Computed values

crystal, space group, case, functional, remark, result, observed
ReTa₂S₅Se, No. 8, "2D form, 1 layer", rMGGAC, -, density of states within about 0.2 eV of the Fermi level 0.401 states/eV per atom, -
Ni12Sn3Bi, P4/mmm, -, PBEsol, -, formation energy -0.14 eV/atom, -
MoTaS₃Te, No. 6, "As replacing S (site 1 of 6), 1 in 12", vdW-DF3-opt2, -, substitution energy 1.90 eV, -
Cr2Ta2C3, P-1, -, PBEsol+DMFT, -, largest lasting moment of a d shell in the paramagnet 0.217 μB; largest instantaneous moment of a d shell 1.893 μB, -
pyrochlore-type In₂Si₂O₇, -, "Zn replacing In, 1 in 8", r²SCAN+rVV10, -, calculated widest gap near the Fermi level 2.713 eV; calculated gap between filled and empty levels 0.000 eV, -
scandium iron silicide (Sc₃FeSi₃), No. 12, "Ta replacing Sc (10-fold site), 1 in 18", HISS, -, density of states within about 0.4 eV of the Fermi level 0.352 states/eV per atom, -
wurtzite ZnSe, P63mc, -, r2SCAN, -, formation energy -0.84 eV/atom, ZnSe (F-43m): formation enthalpy -0.865 eV/atom
Pt₃Ga intermetallic, No. 140, "(101)-oriented surface, 4.5 Å film", PBEsol, "doubtful: the cells may differ in a second way, such as a distortion that only some of them made, so their differences needn't come from the stated change", work function 5.34 eV, -
CoCuAl2, Fm-3m, "(110) surface, 4.1 Å film", PBEsol+DMFT, -, largest lasting moment of a d shell in the paramagnet 0.525 μB; largest instantaneous moment of a d shell 1.410 μB; mass enhancement of the quasiparticles 1.946, -
Al4NP3, R3m, "(11-20) surface, 7.4 Å film", r2SCAN, -, ionization energy 5.86 eV, -
strontium phosphide (Sr₂P), No. 227, "(110)-oriented surface, 11.0 Å film", optB88-vdW, -, density of states within about 0.2 eV of the Fermi level 0.368 states/eV per atom, -
sodium lithium titanium fluoride (NaLiTiF₆), No. 149, -, LDA, -, bulk modulus 71 GPa, -
Nb₄W₂RuCu intermetallic, No. 166, "neutral W vacancy, 32-atom cell, from the pure elements", r²SCAN+SOC, doubtful: it includes the strain energy of another functional's geometry, formation energy 1.38 eV, -
AgAlO2, I-42d, "neutral Ag interstitial, 32-atom cell, from the pure elements", HSE06, doubtful: it includes the strain energy of another functional's geometry, formation energy 3.92 eV, -
Ba₂Pd₃In intermetallic, No. 166, "neutral Pd-on-In antisite defect, 24-atom cell", r2SCAN, -, density of states within about 0.4 eV of the Fermi level 0.421 states/eV per atom, -
Y₃Pd₂Al intermetallic, No. 123, "(110)-oriented surface, 9.8 Å film", r2SCAN, -, mean distance to the nearest neighbour 2.908 Å; distance between the film's outermost nuclei 7.590 Å; shortest distance between two atoms 2.802 Å, -